Simulation summary

According to r2SCAN+rVV10 shifted to the HSE06 gap, Rb3YU2Se6 (C2/m) has a static refractive index n(0) of 2.48, a clamped-ion dielectric permittivity ε(∞) of 6.17, an index of refraction at 589 nm of 2.17, a long-wavelength refractive-index anisotropy of 0.464, a 589 nm birefringence of 0.170 and an energy at which direct absorption first reaches 1 per micrometre of 1.27 eV.
According to r2SCAN+rVV10 shifted to the HSE06 gap, C12H9Cl4NO (P-1) has a static refractive index n(0) of 1.81, a clamped-ion dielectric permittivity ε(∞) of 3.28, an index of refraction at 589 nm of 1.86, a long-wavelength refractive-index anisotropy of 0.180, a 589 nm birefringence of 0.202 and an Abbe coefficient of 22.
At the r2SCAN shifted to the HSE06 gap + SOC level, RbAuBr2 (R-3m) shows a static refractive index n(0) of 1.61, a clamped-ion dielectric permittivity ε(∞) of 2.59, an index of refraction at 589 nm of 1.64, a long-wavelength refractive-index anisotropy of 0.210, a 589 nm birefringence of 0.230 and an Abbe coefficient of 31.
At the r2SCAN shifted to the HSE06 gap level, CeCrN2H (P4/mmm) shows a static refractive index n(0) of 4.14, a clamped-ion dielectric permittivity ε(∞) of 17.1, an index of refraction at 589 nm of 4.65, a long-wavelength refractive-index anisotropy of 0.285, a 589 nm birefringence of 0.934 and an energy at which direct absorption first reaches 1 per micrometre of 1.41 eV.
According to r2SCAN+rVV10 shifted to the HSE06 gap, CsHgNpTe3 (Cmcm) has a static refractive index n(0) of 2.67, a clamped-ion dielectric permittivity ε(∞) of 7.13, an index of refraction at 589 nm of 3.18, a long-wavelength refractive-index anisotropy of 0.277, a 589 nm birefringence of 0.927 and an energy at which direct absorption first reaches 1 per micrometre of 1.88 eV.
According to r2SCAN+U shifted to the HSE06 gap, schafarzikite (FeSb2O4) has a static refractive index n(0) of 2.14, a clamped-ion dielectric permittivity ε(∞) of 4.58, an index of refraction at 589 nm of 2.26, a long-wavelength refractive-index anisotropy of 0.043, a 589 nm birefringence of 0.029 and an energy at which direct absorption first reaches 1 per micrometre of 2.24 eV.
At the r2SCAN shifted to the HSE06 gap level, PbPdSi(P2O7)2 (P21/m) shows a static refractive index n(0) of 1.76, a clamped-ion dielectric permittivity ε(∞) of 3.09, an index of refraction at 589 nm of 1.78, a long-wavelength refractive-index anisotropy of 0.078, a 589 nm birefringence of 0.087 and an Abbe coefficient of 48.
According to r2SCAN+rVV10 shifted to the HSE06 gap, CsMnPuS3 (Cmcm) has a static refractive index n(0) of 2.21, a clamped-ion dielectric permittivity ε(∞) of 4.87, an index of refraction at 589 nm of 2.38, a long-wavelength refractive-index anisotropy of 0.274, a 589 nm birefringence of 0.442 and an energy at which direct absorption first reaches 1 per micrometre of 2.35 eV.